{"compound": "TlPb2LaSnSe4S", "space_group": "R3m", "method": "HSE06 with spin-orbit coupling", "SOC-included electronic gap at the HSE06 level [eV]": 0.57}
{"compound": "cubic PbPo", "space_group": "Fm3̄m, no. 225", "method": "HSE06 with spin-orbit coupling", "SOC-included electronic gap at the HSE06 level [eV]": 0.00, "E_inv (HSE06, negative for inverted bands) [eV]": -0.51}
{"compound": "Ca2Pb", "space_group": "Pnma", "method": "HSE06 with spin-orbit coupling", "SOC-included electronic gap at the HSE06 level [eV]": 0.27, "E_inv (HSE06, negative for inverted bands) [eV]": 0.31, "topologically nontrivial band gap calculated with HSE06 [eV]": 0.00}
{"compound": "cubic Sr₂CuBi", "space_group": "Fm3̄m, no. 225", "method": "HSE06 with spin-orbit coupling", "SOC-included electronic gap at the HSE06 level [eV]": 0.22, "E_inv (HSE06, negative for inverted bands) [eV]": 0.29}